Formula; Symmetry; Case; Theory; Remark; Ionisation energy [eV]
monoclinic ZrTl4Se4; #12; isolated sheet, thickness 1 layer; vdW-DF; -; 4.6
rhombohedral HgCa2I4; #166; isolated sheet, layer count 2; r2SCAN+rVV10; -; 6.3
cubic NaKRbSb; #216; (110) surface plane, 8.6 Å thick; HSE; -; 2.4
rhombohedral Ga4HgSb4Te; #160; (11-20) surface plane, 8.7 Å thick; HSE; -; 5.0
monoclinic Zn2Hg3Se2Te3; #8; (010) surface plane, 4.3 Å thick; HSE; -; 5.8
orthorhombic KCNS; #57; (010) surface plane, 6.6 Å thick; GGA-PBEsol; -; 6.2
trigonal BiIr2O6; #162; (11-20) surface plane, 5.3 Å thick; HISS; not the ground state; 6.7
orthorhombic CoC4N2H4Cl2; #65; isolated sheet, layer count 3; rVV10; doubtful; 4.6
monoclinic KBr2; #12; (010) surface plane, 7.4 Å thick; GGA-PBEsol; -; 5.9
FeF2; -; (001) film, about 10 Å thick, with H for the outermost F; r²SCAN; doubtful: the result may owe much to the strain of another method's geometry; 4.3
tetragonal NaBH4; #137; (001) surface plane, 11.6 Å thick; r²SCAN; -; 7.1
Ba5Bi2O2; C2/m; (010) surface, 5.5 Å film; HISS; -; 2.0
monoclinic ZnMg2Te3; #9; (010) surface plane, 20.1 Å thick; GGA-PBEsol; -; 5.7
orthorhombic Cu2Ca3O5; #71; (010) surface plane, 5.7 Å thick; WC; -; 3.6
rhombohedral AlGa4N2P3; #160; (11-20) surface plane, 7.2 Å thick; HSE; -; 5.9
trigonal RhNaS2; #164; (11-20) surface plane, 10.8 Å thick; r²SCAN; -; 4.8